Simulation summary

- delta-YH2 (Fm-3m): LDA heat of formation -0.90 eV atom⁻¹ [measured: formation enthalpy -228 kJ/mol, or -0.788 eV/atom]
- tetragonal Au₂ZnSiTe₄ (#121): optB88-vdW heat of formation -0.03 eV atom⁻¹
- rhombohedral ordered Mg₀.₅Zn₀.₅S₀.₂₅Se₀.₇₅ (#160): r2SCAN heat of formation -1.16 eV atom⁻¹
- InAlPSb (Pmm2): PET-OMAD-S (machine-learned potential) heat of formation -0.20 eV atom⁻¹
- tetragonal NbCuZn₂ (#123): PET-OMAD-S (machine-learned potential) heat of formation -0.10 eV atom⁻¹
- orthorhombic Au₄PdSn₃ (#25): PBEsol heat of formation -0.11 eV atom⁻¹
- Cu3AsSe4 (I-42m): TM heat of formation -0.04 eV atom⁻¹ [measured: formation enthalpy -157.2 kJ/mol (298 K, EMF)]
- tetragonal Na₂Ca₂SbBi (#99): SCAN heat of formation -0.71 eV atom⁻¹
- tetragonal zirconium diantimonide (#129): vdW-DF-cx heat of formation -0.55 eV atom⁻¹
- Ca2Au3Ga (Pmm2): optB86b-vdW (remark: doubtful: it includes the strain energy of another functional's geometry) heat of formation -0.73 eV atom⁻¹
- Ga2STe2 (Imm2): LDA (remark: doubtful: it includes the strain energy of another functional's geometry) heat of formation -0.39 eV atom⁻¹
- orthorhombic Mn₃Mo (#71): PBEsol heat of formation 0.12 eV atom⁻¹
- orthorhombic Ga₃BNAs₃ (#38): HSE06 heat of formation -0.21 eV atom⁻¹
- tetragonal ordered InP₀.₂Sb₀.₈ (#82): SevenNet-0 (machine-learned potential) heat of formation -0.12 eV atom⁻¹
- BSH (P21/m): LDA heat of formation -0.30 eV atom⁻¹
- orthorhombic BaCu₄As₂ (#65): MACE-MPA-0 (machine-learned potential) heat of formation -0.36 eV atom⁻¹
- monoclinic Ag₂HgGeS₂Te₂ (#5): PBEsol+D3(BJ) heat of formation -0.13 eV atom⁻¹
- ScHf3Ti2 (P-62m): r2SCAN heat of formation 0.03 eV atom⁻¹
- tetragonal ordered MgSe₀.₅Te₀.₅ (#123): LAK heat of formation -0.98 eV atom⁻¹
- trigonal ZrSn₂S₂Se₄ (#156): HSE06 (remark: doubtful: it includes the strain energy of another functional's geometry) heat of formation -0.77 eV atom⁻¹
- trigonal ordered Ga₁.₅Al₁.₅PBi₂ (#156): r²SCAN+D3(BJ) (remark: doubtful: it includes the strain energy of another functional's geometry) heat of formation -0.06 eV atom⁻¹
- tetragonal ordered Cd₀.₂Hg₀.₈S₀.₂Se₀.₈ (#119): r²SCAN+rVV10 heat of formation -0.33 eV atom⁻¹
- FePt2 (Immm): SCAN (remark: doubtful: it includes the strain energy of another functional's geometry) heat of formation -0.35 eV atom⁻¹
- monoclinic ZnY₄Se₇ (#8): PET-OMat-S (machine-learned potential) heat of formation -1.62 eV atom⁻¹